PbSe [Cmcm], sheet, 3 layers by rev-vdW-DF2 → cleaving energy 0.46 J/m²
2H-S2Ta, sheet, 1 layer by PBE+D3(BJ) → cleaving energy 0.56 J/m²
3R-InSe, sheet, 2 layers by PBE+D3(BJ) → cleaving energy 0.31 J/m²
rhombohedral BiI3 [R-3], sheet, 2 layers by PBE+D3(BJ) → cleaving energy 0.21 J/m²
Mo4SSe7 [R3m], sheet, 2 layers by MACE-MPA-0+D3(BJ) (machine-learned potential) → cleaving energy 0.53 J/m²
Al2SeTe [R3m], sheet, 1 layer by PET-OMAD-S+D3(BJ) (machine-learned potential) → cleaving energy 0.45 J/m²
BN [P-6m2], sheet, 1 layer by rev-vdW-DF2 → cleaving energy 0.35 J/m²
2H-S2Sn [P-3m1], sheet, 1 layer by rev-vdW-DF2 → cleaving energy 0.29 J/m²
HfSeTe [P3m1], sheet, 2 layers by optB86b-vdW → cleaving energy 0.38 J/m²
Ga4SSe2Te [P2/m], sheet, 2 layers by PBE+D3(BJ) → cleaving energy 0.33 J/m²
BiSbTe3 [R3m], sheet, 2 layers by r2SCAN+rVV10 → cleaving energy 0.31 J/m²
SSeTi [P3m1], sheet, 4 layers by PBE+D3(BJ) → cleaving energy 0.56 J/m²